Computed values

4H-silicon carbide (space group P63mc), As_Si–H_i, Si(h) site, total magnetization 0 μ_B (q = +2) and 1 μ_B (q = +1), metastable structure at q = +1 / HSE (remark: one charge is never the lowest (negative U); the pair isn't bound at some charges; one vibration describes it poorly; such values missed their lab check) / Huang–Rhys S of the final charge state +2 after a vertical transition at the geometry of charge state +1: 18 / effective phonon frequency ħΩ for charge state +2 in the +2/+1 configuration coordinate diagram: 148 meV / effective phonon frequency ħΩ for charge state +1 in the +2/+1 configuration coordinate diagram: 76 meV
rutile (titanium dioxide), Pt_Ti defect, spin state with total moment 1 μB for defect charge -1 and 0 μB for defect charge -2 / DD-r²SCAN (remark: the spin is unsure; depends on the cell's size) / (1-/2-) double acceptor level above the valence band: 3.11 eV / (1-/2-) double acceptor level below the conduction band: 0.36 eV
IrO2 (space group P42/mnm), rutile-type structure, in shear on (110) along [001], other stresses relaxed / RPBE (remark: past the first instability in r2SCAN) / shear component of the Cauchy stress at an imposed shear strain of 30.3%: 25.8 GPa / shear component of the Cauchy stress at an imposed shear strain of 31.5%: 25.6 GPa / shear component of the Cauchy stress at an imposed shear strain of 32.4%: 25.3 GPa / shear component of the Cauchy stress at an imposed shear strain of 33.2%: 24.0 GPa
Al(C2H5)3* + CuCl* → Al(C2H5)3Cl* + Cu* reaction on the θ phase of CuAl2, (101) surface, Al/Cu-terminated / harmonic transition-state theory on r²SCAN+rVV10//rev-vdW-DF2 (remark: the same calculation in rev-vdW-DF2 missed its lab check on barriers; the path's real top is probably higher; only an estimate, as no saddle converged) / log10 of the forward rate constant in s⁻¹ at 200 °C, per site at unit coverages: -0.6 / log10 of the forward rate constant in s⁻¹ at 300 °C, per site at unit coverages: 1.6 / log10 of the forward rate constant in s⁻¹ at 400 °C, per site at unit coverages: 3.2 / lg(k_rev/s⁻¹) at 300 °C, site-normalised, unit coverages: 4.6
monoclinic hafnia (space group P21/c), Os_Hf defect, charge +1, spin 3/2, about C1 symmetry, nucleus: O with 1 Os at 1.89 Å and 2 Hf at 2.11 to 2.20 Å, 1.89 Å from the atom with the most spin / r²SCAN on HSE06 geometries / oxygen-17 quadrupole coupling constant (QCC): -4.22 MHz / atomic spin population (Voronoi partitioning): 0.201 electrons
tantalum disilicide (space group P6222), freestanding 0.37 nm (10-10) film, 5-layer slab, Si-terminated on both sides, outermost Si–Si interlayer spacing 0.66 Å before relaxation, transport along [0001] at 300 K / r²SCAN (remark: not checked against measurements) / ballistic conductance per unit width G/W: 2.00 G₀/nm / Sharvin conductance per unit area: 0.421 ×10¹⁵ S/m² / ratio of ballistic conductance per cross-sectional area to that of the bulk: 1.26 / σ/σ_bulk (same constant τ): 1.24
a-In2O3, In atom (bonded to 5 O; to 6 O without the defect; 2.11 Å from the defect) at an O vacancy with one H 2.8 Å away (charge -1; as H on metal; the missing O was bonded to 4 In; the metals nearest to the vacant site are In at 1.8 Å, In at 2.1 Å, In at 2.1 Å, In at 2.6 Å and In at 3.7 Å) / LAK on r²SCAN geometries (remark: such values missed their lab check, which had only other elements; a learned potential made the glass; it may ionize in a larger cell; metals trap two of the electrons, and in HSE06 such forms are almost never as stable as charge +1) / ¹¹⁵In NQCC (C_Q): 271 MHz
Ru(0001)-p(2×2)-O (θ = 1/4, hcp sites), N atom (bonded to C and Mo, and to 2 Ru of the surface) of intact adsorbed Mo(NtBu)2(NMe2)2, coverage 0.57 × 10¹⁴ cm⁻² / PBEsol ΔSCF on r²SCAN+rVV10 geometries (remark: its lab check passed, but had no case like this) / binding energy of the N 1s photoemission line (zero at the Fermi level, calibrated using one measured line): 397.74 eV
CH2OH* on Cl-precovered Rh(211), 5.6 Cl nm⁻², in-plane cell area 1.07 nm² / rev-vdW-DF2 (remark: this method missed its lab check on clean surfaces) / formation energy referenced to gas-phase CH4, H2O and H2: 1.03 eV / change in adsorption energy relative to the clean surface (positive = weaker binding): 0.47 eV
indium zinc oxide (amorphous, 2 In per 1 Zn), O atom (neighbours In at 2.10 Å (which has 3 O), In at 2.10 Å (5 O), In at 2.24 Å (6 O); 2.3 Å from the defect) at an O vacancy (charge 0; the missing O was bonded to 4 In; nearest metals In at 1.4 Å, In at 2.0 Å, In at 2.4 Å, In at 2.8 Å and Zn at 3.7 Å), broadened by 1 eV, energy scale aligned to the experimental peak of ZnO / LAK with a full core hole on r²SCAN geometries (remark: such values missed their lab check; a learned potential made the glass) / O K-edge XAS peak position (5th of 5 peaks): 547.3 eV
BN (space group F-43m), C on B's site next to Mg on B's site, charge +1, spin 1/2, about Cs symmetry, nucleus: Mg with 4 N at 1.83 to 1.85 Å, part of the defect, 1.85 Å from the atom with the most spin / DD-PBE0 on HSE06 geometries (remark: the isotropic part lacks core polarization) / A_iso(²⁵Mg): 7.02 MHz / anisotropic ²⁵Mg hyperfine coupling constant b (A∥ = a + 2b): -3.82 MHz
oxygen vacancy in amorphous In–Ga–Zn–O (In:Ga:Zn = 3:1:2), 168-atom supercell, sample 6 / HISS + transition-state theory with r²SCAN prefactors (remark: a learned potential made the glass; not checked against measurements; corrected for the glass's own relaxation; a lower path may be missing) / log10 D (cm²/s) at 100 °C, q = +2: -23.8 / log10 D (cm²/s) at 200 °C, q = +2: -19.0 / log10 D (cm²/s) at 300 °C, q = +2: -15.9 / log10 D (cm²/s) at 400 °C, q = +2: -13.6
planar-constrained hexagonal h-AlN with 16.7% of the cations replaced by Ca and 16.7% by Ti, on a wurtzite-phase (0001) template at +1% epitaxial strain, single quasirandom Al32Ca8Ti8N48 supercell / r²SCAN+rVV10 / average Bader charge per Al atom: 2.51 e / average Bader charge per Ca atom: 1.38 e / average Bader charge per Ti atom: 2.03 e / average Bader charge per N atom: -2.24 e
indium gallium oxide (amorphous, 2 In per 1 Ga), O atom (bonded to 1 In and 2 Ga; 3.83 Å from the defect) at interstitial H (charge -1; as a hydroxyl; nearest metals Ga at 2.4 Å, In at 2.5 Å, In at 2.6 Å, In at 2.6 Å and In at 2.9 Å) / r²SCAN (remark: not checked against measurements; a learned potential made the glass; it may ionize in a larger cell; metals trap two of the electrons, and in HSE06 such forms are almost never as stable as charge +1; without the cell's charged background, about 0.2 eV higher per unit of positive charge; with the core hole its sign may differ) / initial-state ΔBE(O 1s) vs. the O mean in the defect-free film: 0.40 eV / initial-state O 1s core-level binding energy shift relative to the same atom in the defect-free structure: -0.03 eV
Sc at the Σ19 (116)[1-10] STGB in bcc Mo, solute on the Mo site 2.7 Å away from the interface plane, boundary area of 0.61 nm² per solute atom / r²SCAN (remark: this method missed its lab check) / E_seg relative to a substitutional site in bulk Mo (negative if bound): -0.42 eV
amorphous In-Zn oxide (In:Zn = 1:2), Zn atom (bonded to 4 O; 2.92 Å from the defect) at an O vacancy holding one H (charge -1; as H on metal; the missing O was bonded to 4 Zn; nearest metals Zn at 1.7 Å, Zn at 1.7 Å, Zn at 1.9 Å, Zn at 2.3 Å and Zn at 3.2 Å) / r²SCAN (remark: such values missed their lab check; a learned potential made the glass; it may ionize in a larger cell; metals trap two of the electrons, and in HSE06 such forms are almost never as stable as charge +1) / ⁶⁷Zn quadrupolar coupling constant C_Q: 29.7 MHz / electric field gradient asymmetry parameter: 0.54